Simulation summary

When Mo3Al (Pm-3n) (Cr3Si structure, under uniaxial tensile stress along [111]) is calculated with r2SCAN, the length of the most stretched Mo–Al bond at 0% tensile strain is 2.765 Å, the length of the most stretched Mo–Al bond at 1% tensile strain is 2.777 Å, the length of the most stretched Mo–Al bond at 2.5% tensile strain is 2.795 Å, the length of the most stretched Mo–Al bond at 5% tensile strain is 2.827 Å, the length of the most stretched Mo–Al bond at 7.5% tensile strain is 2.861 Å and the length of the most stretched Mo–Al bond at 10% tensile strain is 2.895 Å.